{"formula": "Pd(111) on MgWO4(−111) (wolframite structure)", "xc": "r²SCAN+rVV10", "interface distance d_int [Å]": 1.82}
{"formula": "Fm-3m TbN(100) on P21/c La2SiO5(100)", "xc": "r²SCAN+rVV10", "work of separation W_sep [J/m^2]": 0.96, "shortest nearest-neighbour distance across the interface [Å]": 2.31, "interface dipole potential [eV]": 0.67}
{"formula": "HfPt₃/germanium(001)", "xc": "r²SCAN with HSE06 band edges", "remark": "this method failed its lab check", "E_c − E_F at the interface [eV]": 0.61, "E_F − E_v at the interface [eV]": 0.04}
{"formula": "RuSb/aluminum nitride (0001̄)", "xc": "r2SCAN", "interface energy E_int [J/m^2]": 2.25}
{"formula": "Fm-3m Fe3Al(110) on Cmcm BaPdS2(110)", "xc": "r²SCAN+rVV10", "shortest nearest-neighbour distance across the interface [Å]": 2.22, "interface dipole potential [eV]": 1.83}
{"formula": "I-42d CdSnP2(110) on P41212 SiO2(100)", "xc": "r²SCAN+rVV10 with HSE06 band edges", "valence-band offset (film minus the substrate) [eV]": 3.40, "conduction-band offset (film minus the substrate) [eV]": -2.95}
{"formula": "Al₃Ag/hafnium oxide interface", "xc": "r²SCAN with HSE06 band edges", "remark": "a learned potential made the glass; doubtful", "E_F − E_v at the interface [eV]": 4.395}
{"formula": "P-62m Pt2Ge(10-11) on Immm RbO(011)", "xc": "r²SCAN+rVV10", "remark": "this method failed a lab check: work of separation", "work of separation W_sep [J/m^2]": 0.63}
{"formula": "Nb₀.₇Ti₀.₃O₂.₃₅/InGaAs₂ insulator-semiconductor interface", "xc": "r2SCAN", "remark": "a learned potential made the glass; this method failed its lab check", "gate dielectric density [g/cm³]": 3.106, "ε_inf (insulator)": 3.547}
{"formula": "tin monoxide (001) [P4/nmm]/Y₃TaO₇(010) [C222₁] junction", "xc": "r²SCAN+rVV10 with HSE06 band edges", "valence-band offset (film minus the substrate) [eV]": 2.64, "conduction-band offset (film minus the substrate) [eV]": -2.19}
{"formula": "vanadium nitride (110)–gallium(010) interface", "xc": "r²SCAN+rVV10", "work of separation W_sep [J/m^2]": 2.25, "min(W_sep, 2γ_metal) [J/m^2]": 2.25, "interface distance d_int [Å]": 1.82}
{"formula": "monolayer hafnium disulfide stacked on monolayer MoSTe", "xc": "r²SCAN+rVV10", "remark": "unreliable, as it has next to no gap", "E_bind [meV Å⁻²]": 16.37, "vertical distance between the layers [Å]": 3.62, "interface dipole energy [eV]": 0.518}